Computed values

Within r2SCAN+rVV10, Ce:Hf0.5Zr0.5O2 in the antipolar Pbca phase, 12.5 cation% Ce (in-plane cell vectors of the polar phase's (111) plane scaled by 0% biaxial strain, own orientation of lowest energy, one special quasi-random Hf14Zr14Ce4O64 cell) (remark: not checked against measurements) is found to have an energy relative to the polar Pca21 film of -6.1 meV per formula unit. HCOOH(ads) → HCOO(ads) + H(ads) on acetylacetonate-covered Ru(0001) (2.5 ligands/nm²) (1.59 nm² cell, acac: acetylacetonate) was studied in RPBE//rev-vdW-DF2 (remark: the top lies below the separated reactants or products), where its reverse activation barrier from the separately adsorbed products equals 1.40 eV. Within DFT (PBEsol), Cu substituting for Si at the coincidence interface of Si-terminated NiSi2(111) with N-terminated TiN(111) (one solute atom per 0.88 nm², matched at 7:12 surface cells, rotated by 10.9°, TiN strained by -2.8% and -2.8%) (remark: not checked against measurements; an idealized interface, with no sites tried inside the TiN) is found to have a segregation energy from a substitutional site in bulk NiSi2 (negative if bound) (most stable site) of 0.57 eV. Within optB88-vdW//rev-vdW-DF2, Ni(CH2CHCH2)2* → Ni(CH2CHCH2)(CH2CCH2)* + H* over Si-terminated NiSi2(111) in the presence of 5.2 CH2CHCH2 per nm² (1.15 nm² surface supercell) (remark: the same calculation in rev-vdW-DF2 missed its lab check on clean surfaces' barriers; the layer has a lower arrangement that the search missed; the surface itself rearranges; the search may have missed a lower arrangement of the layer; it binds differently on the clean surface) is found to have an energy of the transition state less that on the clean surface, both relative to the gas of 3.46 eV. A palladium interstitial defect (Pd_i) in Te1 Zn1 was studied in r2SCAN+rVV10 with HSE06 band edges (remark: a lower state may be missing; such peaks were too low in GaN), where its emission peak if radiative (electron capture at charge +1) equals 1.95 eV. Within r2SCAN ΔSCF on r2SCAN+rVV10 geometries, a surface Hf atom (bonded to 7 O, and to F of the adsorbate; 3.8 Å below the adsorbate-free surface's top heavy atom) beside intact adsorbed BF3 on amorphous HfO2 with 6.7 F per nm² (coverage 0.84 per nm²) (remark: its lab check passed, but had no case like this; one small patch, and a learned potential made the glass; the surface is metastable, as it has a lower form; less sure for a transition metal in a compound) is found to have a core-level Hf 4f7/2 binding-energy shift (relative to the substrate's own line) of 0.70 eV, an initial-state part of the Hf 4f7/2 shift (relative to the substrate's own line) of 0.67 eV and a final-state (screening) part of the Hf 4f7/2 shift (relative to the substrate's own line) of 0.03 eV. Within LDA on PBEsol geometries, random substitution of cobalt by aluminum in Al1 Co1 (Pm-3m) (defect site fraction 6.1/100 overall, 12% on Co sites, spin-polarized with FM initial guess) is found to have a mean size of an atom's magnetic moment of 0.00 μB and a largest size of an atom's magnetic moment of 0.03 μB. An O atom (bonded to 2 Ga and 2 Zn; 2.77 Å from the defect) at an O vacancy (charge 0; the missing O was bonded to 2 Ga and 1 Zn; nearest metals Ga at 1.6 Å, Ga at 1.9 Å, Zn at 2.6 Å, Ga at 3.0 Å and Ga at 3.1 Å) in non-crystalline In–Ga–Zn oxide with [In]:[Ga]:[Zn] = 1:2:1 was studied in DFT (r2SCAN) (remark: such values missed their lab check; a learned potential made the glass), where its quadrupole coupling C_Q of ¹⁷O equals 1.78 MHz and its field-gradient asymmetry η equals 0.64. Within optB88-vdW on rev-vdW-DF2 geometries, an ordered monolayer of the thiol C12H26S (R-SH → RS* + ½ H2, R = dodecyl) on clean θ-TaN(0001) (Ta-terminated) (3.84 molecules/nm², 2 per cell) (remark: this kind of calculation missed its lab check; such changes were mostly too negative; noisy by about 0.05 eV) is found to have a change in work function on coating of -1.87 eV. W at the coincidence-lattice interface between Ir(111) and Si-terminated 3C-SiC(111) (area per solute 0.77 nm², supercell with 4:3 surface cells, rotation angle 30°, in-plane strains in SiC of 1.9% and 1.9%) was studied in DFT (r2SCAN) (remark: not checked against measurements; an idealized interface, with no sites tried inside the SiC), where its segregation energy from a substitutional site in bulk Ir (negative if bound) (most stable site) equals -0.06 eV. the gas-phase formation of SiHBrI2 and BHBr2 from SiH2I2 and BBr3 via ligand exchange was studied in ωB97X-D3(BJ), where its Si-H distance (reacting bond in the first reactant) equals 1.48 Å, its Si-H Mayer bond order (reacting bond in the first reactant) equals 0.94, its Hirshfeld charge on the Si in the first reactant equals 0.24 e, its B-Br distance (reacting bond in the second reactant) equals 1.89 Å, its B-Br Mayer bond order (reacting bond in the second reactant) equals 1.38 and its Hirshfeld charge on the B in the second reactant equals 0.09 e. the reaction Si2H6* + Cl* → SiH3SiH2* + HCl* on Ru/Si-terminated CsCl-type RuSi(110) precovered with 7.2 Cl per nm² (0.97 nm² cell) was studied in harmonic transition-state theory on optB88-vdW//rev-vdW-DF2 (remark: the same calculation in rev-vdW-DF2 missed its lab check on clean surfaces' barriers; the surface itself rearranges; the layer rearranges into a higher form than its reference, and a lower one may exist; the barrier may be far too high, as the path may not begin at the reactant's lowest pose), where its log10 of the forward rate constant in s⁻¹ (200 °C, per site at unit coverages) equals -0.5, its log10 of the forward rate constant in s⁻¹ (300 °C, per site at unit coverages) equals 2.1 and its log10 of the forward rate constant in s⁻¹ (400 °C, per site at unit coverages) equals 3.9.